DFT-r2SCAN run on wurtzite indium nitride (#186), Ca at the In position finished: Bader charge of the Ca atom in charge state -1 = 1.47 e